Relaxed structures from a DFT study of Ga on Al's site at the perfect basal screw dislocation in AlN (P63mc)

They can include metastable forms and reference structures, such as a clean host or a free molecule. Learned potentials proposed many of the starting structures, and made any amorphous part.

The defect in the dipole's cell (Al287GaN288), relaxed in r2SCAN:
576
Lattice="16.2484 -14.9327 1.5532 16.1962 14.9327 -1.5536 0 0 12.4276" pbc="T T T"
N 22.726 7.171 -0.655
Al 10.132 7.762 -0.598
Al 20.933 7.767 -0.479
N 20.938 9.665 -0.457
Al 11.934 10.241 -0.451
N 20.93 4.705 -0.372
Al 11.943 5.282 -0.386
N 11.929 7.178 -0.438
N 17.327 7.181 -0.367
Al 15.532 7.767 -0.36
N 15.535 9.662 -0.362
Al 17.328 10.253 -0.357
N 15.538 4.69 -0.28
Al 17.329 5.286 -0.292
N 17.325 12.149 -0.288
Al 15.532 12.737 -0.264
N 11.927 2.192 -0.161
Al 20.905 2.808 -0.222
N 17.317 2.2 -0.117
Al 15.529 2.792 -0.13
N 15.558 -0.293 0.121
Al 17.343 0.302 0.097
N 20.942 -0.301 0.183
Al 11.957 0.291 0.16
N 3.776 2.197 0.182
Al 29.059 2.788 0.178
N 17.356 -2.772 0.291
Al 15.558 -2.192 0.267
Al 22.704 0.324 0.252
N 25.4 2.186 0.32
N 11.963 -2.797 0.359
Al 20.955 -2.199 0.384
N 10.199 -0.309 0.352
Al 10.176 -2.194 0.503
Al 7.442 2.788 0.518
N 10.164 -5.272 0.624
Al 22.758 -4.674 0.624
N 22.745 -2.774 0.595
N 7.44 4.685 0.581
Al 25.447 5.272 0.603
N 26.385 -5.272 0.931
Al 6.535 -4.674 0.931
N 9.215 7.172 0.939
Al 23.642 7.763 0.873
N 6.523 -2.775 0.96
Al 23.664 2.789 1.037
N 23.662 4.685 0.974
Al 9.225 5.272 0.952
Al 26.399 -2.196 1.052
N 20.023 7.185 1.092
Al 12.837 7.764 1.122
N 12.84 9.656 1.109
Al 20.027 10.251 1.114
N 28.185 -2.8 1.197
Al 4.732 -2.201 1.172
N 26.421 -0.31 1.203
N 9.178 2.187 1.236
N 12.848 4.688 1.195
Al 20.022 5.292 1.181
N 14.632 7.177 1.194
Al 18.228 7.77 1.178
N 18.231 9.665 1.188
Al 14.633 10.248 1.192
Al 6.481 0.323 1.304
N 18.231 4.697 1.269
Al 14.639 5.281 1.258
N 14.633 12.143 1.273
Al 18.227 12.737 1.273
N 4.72 -0.304 1.373
N 31.78 -0.298 1.435
Al 28.18 0.286 1.396
N 14.626 2.197 1.441
N 19.997 2.202 1.373
Al 12.838 2.793 1.378
Al 18.216 2.798 1.412
Al 1.12 0.297 1.46
N 14.652 -12.739 1.669
Al 18.243 -12.14 1.699
N 12.872 -0.299 1.73
N 18.249 -0.291 1.677
Al 14.652 0.296 1.656
Al 20.031 0.311 1.688
N 28.149 2.187 1.718
N 18.259 -10.243 1.843
N 14.657 -2.777 1.841
Al 18.255 -2.188 1.838
Al 4.683 2.805 1.778
N 12.87 -10.252 1.914
Al 14.663 -9.663 1.855
Al 20.049 -9.643 1.928
Al 18.263 -7.161 1.936
N 18.258 -5.266 1.921
Al 14.655 -4.669 1.924
N 20.045 -2.783 1.938
Al 12.865 -2.194 1.885
Al 9.222 0.273 1.899
N 6.437 2.175 1.938
Al 26.374 2.795 1.885
N 14.636 -7.775 1.955
N 20.055 -7.749 2.02
Al 12.854 -7.167 1.991
N 12.866 -5.274 2
Al 20.054 -4.679 1.996
N 23.724 -0.295 1.952
N 9.238 -2.779 2.102
N 26.377 4.682 2.11
Al 6.506 5.27 2.124
N 9.24 -7.761 2.169
Al 23.67 -7.17 2.235
N 23.677 -5.267 2.202
Al 9.248 -4.679 2.193
Al 23.677 -2.19 2.16
N 7.454 -5.267 2.46
Al 25.471 -4.68 2.469
Al 7.455 -2.19 2.502
Al 22.728 5.271 2.539
N 22.726 7.171 2.452
Al 10.132 7.763 2.509
N 25.46 -2.78 2.56
N 10.156 4.683 2.553
Al 20.933 7.767 2.628
N 20.938 9.665 2.649
N 3.822 -2.785 2.725
N 7.502 -0.295 2.711
N 22.659 2.176 2.725
N 20.93 4.705 2.735
Al 11.943 5.282 2.721
N 11.929 7.178 2.669
N 17.327 7.181 2.74
Al 15.532 7.767 2.747
N 15.535 9.661 2.745
Al 11.934 10.241 2.656
Al 17.328 10.253 2.75
Al 29.089 -2.2 2.779
Al 25.445 0.272 2.764
Al 10.152 2.797 2.778
N 15.538 4.69 2.827
Al 17.329 5.286 2.815
N 17.325 12.148 2.819
Al 15.532 12.737 2.843
N 29.095 -0.305 2.933
N 11.927 2.192 2.946
Al 20.905 2.807 2.885
N 2.026 -0.298 2.988
Al 3.807 0.308 2.975
Al 30.874 0.292 3.007
N 17.317 2.201 2.99
Al 15.528 2.793 2.977
N 17.343 -12.739 3.227
Al 15.555 -12.146 3.241
N 15.558 -0.292 3.229
Al 17.343 0.304 3.204
N 20.943 -0.302 3.291
Al 11.957 0.291 3.268
N 3.774 2.199 3.289
Al 29.061 2.791 3.285
N 15.566 -10.251 3.391
Al 17.355 -9.65 3.4
N 17.351 -2.781 3.397
Al 15.559 -2.188 3.376
Al 22.704 0.324 3.359
N 25.4 2.186 3.427
N 20.958 -10.23 3.482
Al 11.968 -9.652 3.495
N 17.353 -7.753 3.476
Al 15.559 -7.164 3.478
N 15.56 -5.269 3.471
Al 17.354 -4.677 3.466
N 11.962 -2.798 3.466
Al 20.955 -2.199 3.491
N 10.199 -0.309 3.46
N 11.95 -7.756 3.551
Al 20.962 -7.165 3.589
N 20.965 -5.267 3.567
Al 11.959 -4.69 3.561
Al 10.176 -2.194 3.611
Al 7.442 2.789 3.625
Al 10.155 -7.17 3.709
N 10.162 -5.272 3.732
Al 22.758 -4.674 3.731
N 22.745 -2.774 3.702
N 7.44 4.684 3.688
Al 25.447 5.272 3.71
N 22.755 -7.762 3.764
N 26.385 -5.272 4.038
Al 6.535 -4.674 4.038
N 9.215 7.172 4.047
Al 23.642 7.763 3.981
N 6.523 -2.775 4.067
Al 23.664 2.789 4.144
N 23.661 4.685 4.081
Al 9.225 5.272 4.059
Al 26.399 -2.196 4.159
N 20.022 7.186 4.199
Al 12.837 7.764 4.229
N 12.84 9.656 4.216
Al 20.026 10.252 4.22
N 28.185 -2.8 4.304
Al 4.732 -2.201 4.279
N 26.422 -0.31 4.31
N 9.178 2.187 4.343
N 12.848 4.688 4.302
Al 20.022 5.292 4.288
N 14.632 7.177 4.301
Al 18.228 7.77 4.285
N 18.231 9.665 4.295
Al 14.633 10.248 4.299
Al 6.481 0.323 4.41
N 18.231 4.697 4.376
Al 14.639 5.281 4.365
N 14.633 12.143 4.38
Al 18.227 12.737 4.38
N 4.72 -0.303 4.479
N 31.78 -0.298 4.542
Al 28.18 0.287 4.502
N 14.626 2.197 4.548
N 19.996 2.201 4.48
Al 12.838 2.794 4.485
Al 18.216 2.799 4.519
Al 1.12 0.299 4.566
N 14.651 -12.741 4.776
Al 18.242 -12.136 4.804
N 12.873 -0.302 4.837
N 18.248 -0.294 4.783
Al 14.652 0.297 4.764
Al 20.03 0.31 4.795
N 28.149 2.189 4.824
N 18.257 -10.237 4.947
N 14.659 -2.787 4.944
Al 18.253 -2.193 4.943
Al 4.682 2.806 4.885
N 12.873 -10.247 5.021
Al 14.665 -9.654 4.958
Al 20.049 -9.642 5.034
N 14.657 -7.758 5.026
Al 18.255 -7.163 5.038
N 18.257 -5.267 5.028
Al 14.659 -4.682 5.025
N 20.044 -2.784 5.044
Al 12.867 -2.198 4.991
Al 9.222 0.273 5.006
N 6.436 2.176 5.044
Al 26.374 2.796 4.992
N 20.05 -7.748 5.124
Al 12.862 -7.169 5.094
N 12.866 -5.276 5.107
Al 20.053 -4.68 5.102
N 23.724 -0.295 5.059
N 9.237 -2.779 5.209
N 26.378 4.682 5.216
Al 6.506 5.271 5.23
N 9.239 -7.761 5.277
Al 23.67 -7.169 5.342
N 23.677 -5.267 5.309
Al 9.248 -4.679 5.301
Al 23.678 -2.19 5.267
N 7.454 -5.266 5.567
Al 25.471 -4.68 5.576
Al 7.455 -2.19 5.609
Al 22.727 5.271 5.645
N 22.725 7.171 5.559
Al 10.133 7.763 5.615
N 25.46 -2.78 5.667
N 10.157 4.683 5.66
Al 20.932 7.767 5.735
N 3.822 -2.785 5.832
N 7.502 -0.295 5.817
N 22.658 2.176 5.831
N 20.93 4.705 5.842
Al 11.943 5.282 5.828
N 11.929 7.178 5.776
N 17.327 7.181 5.847
N 20.938 9.665 5.756
Al 11.934 10.241 5.763
Al 29.089 -2.2 5.885
Al 25.445 0.272 5.87
Al 10.152 2.797 5.885
N 15.538 4.69 5.934
Al 17.329 5.286 5.922
Al 15.532 7.767 5.854
N 15.535 9.662 5.852
Al 17.328 10.253 5.857
N 17.325 12.149 5.925
Al 15.532 12.737 5.949
N 29.095 -0.304 6.04
Al 20.904 2.807 5.991
N 2.026 -0.297 6.094
Al 3.807 0.308 6.082
Al 30.874 0.293 6.113
N 11.927 2.191 6.052
N 17.317 2.2 6.096
Al 15.529 2.793 6.084
N 17.343 -12.736 6.333
Al 15.555 -12.143 6.346
N 15.558 -0.295 6.335
Al 17.343 0.302 6.31
N 20.942 -0.302 6.397
Al 11.958 0.289 6.374
N 3.774 2.199 6.396
Al 29.061 2.791 6.392
N 15.565 -10.246 6.495
Al 17.356 -9.649 6.508
N 17.351 -2.782 6.505
Al 15.558 -2.193 6.481
Al 22.704 0.324 6.466
N 25.399 2.186 6.533
N 20.957 -10.229 6.588
Al 11.969 -9.651 6.602
N 17.354 -7.753 6.583
Al 15.559 -7.166 6.576
N 15.561 -5.27 6.578
Al 17.355 -4.679 6.573
N 11.963 -2.799 6.573
Al 20.954 -2.2 6.598
N 10.2 -0.309 6.566
N 11.953 -7.756 6.654
Al 20.96 -7.166 6.695
N 20.964 -5.267 6.673
Al 11.96 -4.691 6.668
Al 10.176 -2.195 6.717
Al 7.442 2.788 6.731
Al 10.157 -7.17 6.814
N 10.163 -5.272 6.838
Al 22.758 -4.674 6.838
N 22.745 -2.775 6.809
N 7.44 4.684 6.794
Al 25.446 5.272 6.816
N 22.754 -7.762 6.87
N 26.386 -5.272 7.145
Al 6.535 -4.674 7.145
Al 23.641 7.763 7.087
N 6.523 -2.775 7.174
N 23.661 4.685 7.188
Al 9.226 5.272 7.166
N 9.216 7.172 7.153
Al 26.399 -2.196 7.266
Al 23.664 2.789 7.251
N 20.022 7.185 7.306
Al 12.837 7.764 7.336
N 12.84 9.656 7.323
Al 20.026 10.252 7.327
N 28.185 -2.799 7.411
Al 4.732 -2.201 7.385
N 26.421 -0.31 7.416
N 9.178 2.186 7.45
N 12.848 4.688 7.409
Al 20.022 5.292 7.395
N 14.632 7.177 7.408
Al 18.228 7.77 7.392
N 18.231 9.665 7.402
Al 14.633 10.249 7.406
Al 6.481 0.323 7.517
N 18.231 4.697 7.483
Al 14.639 5.281 7.472
N 14.633 12.144 7.487
Al 18.227 12.737 7.487
N 4.72 -0.303 7.586
N 31.78 -0.298 7.649
Al 28.18 0.287 7.609
N 19.996 2.201 7.587
Al 12.838 2.793 7.591
Al 18.216 2.798 7.626
Al 1.121 0.298 7.673
N 14.626 2.197 7.654
N 14.652 -12.74 7.882
Al 18.242 -12.136 7.911
N 12.873 -0.302 7.943
N 18.248 -0.294 7.889
Al 14.652 0.297 7.87
Al 20.03 0.31 7.902
N 28.148 2.188 7.93
Al 18.253 -2.193 8.05
Al 4.683 2.805 7.992
N 12.873 -10.247 8.128
N 18.257 -10.237 8.053
Al 14.665 -9.654 8.064
Al 20.049 -9.642 8.141
N 14.657 -7.758 8.125
Al 18.255 -7.163 8.145
N 18.257 -5.267 8.136
Al 14.659 -4.682 8.13
N 14.659 -2.787 8.05
Al 12.867 -2.198 8.098
Al 9.222 0.273 8.112
Al 26.374 2.795 8.098
N 20.05 -7.748 8.231
Al 12.862 -7.169 8.2
N 12.866 -5.276 8.214
Al 20.053 -4.68 8.209
N 20.044 -2.784 8.151
N 23.724 -0.295 8.166
N 6.437 2.176 8.151
N 9.237 -2.779 8.315
N 26.377 4.682 8.323
Al 6.506 5.27 8.337
N 9.238 -7.761 8.382
Al 23.671 -7.169 8.448
N 23.677 -5.267 8.416
Al 9.248 -4.68 8.407
Al 23.678 -2.19 8.374
N 7.454 -5.267 8.674
Al 25.471 -4.68 8.682
Al 7.455 -2.19 8.716
N 22.726 7.171 8.666
Al 10.132 7.763 8.722
N 25.46 -2.78 8.774
N 10.156 4.683 8.767
Al 22.727 5.271 8.752
Al 20.933 7.767 8.842
N 3.822 -2.785 8.939
N 7.502 -0.295 8.924
N 22.658 2.176 8.938
N 20.93 4.705 8.949
Al 11.943 5.282 8.935
N 11.929 7.178 8.883
N 20.938 9.665 8.863
Al 11.934 10.241 8.869
Al 29.089 -2.2 8.992
Al 25.445 0.272 8.977
Al 10.152 2.797 8.992
N 15.538 4.69 9.041
Al 17.329 5.286 9.029
N 17.327 7.181 8.954
Al 15.533 7.767 8.961
N 15.535 9.662 8.959
Al 17.328 10.253 8.964
N 17.325 12.149 9.032
N 29.095 -0.304 9.147
Al 20.905 2.807 9.098
Al 15.532 12.737 9.056
N 2.026 -0.297 9.201
Al 3.808 0.308 9.188
Al 30.874 0.293 9.22
N 11.927 2.191 9.159
N 17.317 2.2 9.203
Al 15.529 2.792 9.191
N 17.343 -12.738 9.439
N 15.558 -0.293 9.441
Al 17.343 0.303 9.417
Al 15.555 -12.145 9.451
N 20.942 -0.302 9.504
Al 11.957 0.29 9.481
N 3.775 2.198 9.503
Al 29.059 2.788 9.499
N 15.566 -10.25 9.599
Al 17.355 -9.65 9.615
N 17.351 -2.781 9.611
Al 15.559 -2.19 9.586
Al 22.704 0.324 9.573
N 25.4 2.186 9.64
N 20.958 -10.229 9.694
Al 11.967 -9.652 9.708
N 17.353 -7.753 9.69
Al 15.559 -7.165 9.674
N 15.56 -5.27 9.685
Al 17.354 -4.677 9.681
N 11.962 -2.798 9.679
Al 20.955 -2.199 9.704
N 10.199 -0.309 9.673
N 11.948 -7.756 9.758
Al 20.963 -7.166 9.8
N 20.965 -5.267 9.78
Al 11.959 -4.69 9.774
Al 10.176 -2.194 9.824
Al 7.442 2.789 9.838
Al 10.154 -7.17 9.919
N 10.162 -5.272 9.945
Al 22.758 -4.674 9.944
N 22.746 -2.774 9.916
N 7.44 4.685 9.902
Al 25.447 5.272 9.923
N 22.756 -7.762 9.976
Al 23.642 7.763 10.194
N 26.385 -5.272 10.251
Al 6.535 -4.674 10.252
N 6.523 -2.775 10.281
N 23.661 4.685 10.295
Al 9.225 5.272 10.273
N 9.215 7.172 10.26
Al 26.399 -2.196 10.373
Al 23.664 2.789 10.358
N 20.023 7.185 10.413
Al 12.837 7.764 10.443
N 12.84 9.656 10.43
Al 20.027 10.251 10.434
N 28.185 -2.799 10.518
Al 4.732 -2.201 10.492
N 26.421 -0.311 10.523
N 12.848 4.688 10.516
Al 20.022 5.292 10.502
N 14.632 7.177 10.515
Al 18.228 7.77 10.499
N 18.231 9.665 10.509
Al 14.633 10.248 10.513
Al 6.481 0.323 10.624
N 9.178 2.187 10.557
N 18.231 4.697 10.59
Al 14.639 5.281 10.579
N 14.633 12.143 10.593
Al 18.227 12.737 10.594
N 4.72 -0.304 10.693
Al 28.18 0.286 10.716
N 19.997 2.201 10.694
Al 12.838 2.793 10.698
Al 18.216 2.798 10.733
N 31.78 -0.298 10.756
Al 1.12 0.299 10.78
N 14.626 2.197 10.762
N 14.652 -12.739 10.989
Al 18.243 -12.139 11.016
N 18.249 -0.292 10.996
Al 14.652 0.296 10.977
Al 20.03 0.311 11.008
N 28.148 2.186 11.038
N 12.872 -0.299 11.05
Al 4.682 2.805 11.099
N 12.87 -10.252 11.234
N 18.259 -10.242 11.158
Al 14.662 -9.664 11.167
Al 20.05 -9.642 11.247
N 14.634 -7.773 11.197
Al 18.263 -7.161 11.247
N 18.258 -5.266 11.243
Al 14.655 -4.67 11.231
N 14.657 -2.778 11.154
Al 12.865 -2.194 11.204
Al 18.255 -2.189 11.155
Al 9.222 0.273 11.219
Al 26.374 2.795 11.205
N 20.055 -7.748 11.335
Al 12.854 -7.168 11.303
N 12.866 -5.275 11.32
Al 20.054 -4.68 11.316
N 20.045 -2.784 11.258
N 23.724 -0.295 11.273
N 6.437 2.176 11.258
N 9.238 -2.779 11.423
N 26.378 4.682 11.43
Al 6.506 5.27 11.444
N 9.24 -7.761 11.49
N 23.677 -5.267 11.523
Al 9.248 -4.68 11.514
Al 23.677 -2.19 11.481
Al 23.67 -7.17 11.555
N 7.454 -5.267 11.781
Al 25.471 -4.68 11.789
Al 7.455 -2.19 11.823
N 25.46 -2.78 11.881
N 10.156 4.683 11.874
Al 22.727 5.271 11.859
N 3.822 -2.785 12.046
N 7.502 -0.295 12.031
N 22.659 2.176 12.045
Al 29.089 -2.2 12.099
Al 25.445 0.272 12.084
Al 10.152 2.797 12.099
N 2.026 -0.297 12.308
N 29.096 -0.304 12.254
Al 3.808 0.307 12.296
Al 30.874 0.293 12.327
N 17.343 -12.736 12.547
Al 15.555 -12.143 12.56
N 15.564 -10.244 12.709
Al 17.361 -9.659 12.721
N 20.957 -10.229 12.802
Al 11.969 -9.653 12.815
N 17.399 -7.77 12.797
Ga 15.559 -7.159 12.789
N 15.561 -5.212 12.792
Al 17.363 -4.665 12.787
N 11.954 -7.756 12.868
Al 20.961 -7.166 12.908
N 20.964 -5.268 12.887
Al 11.961 -4.689 12.881
Al 10.157 -7.17 13.028
N 22.755 -7.762 13.084
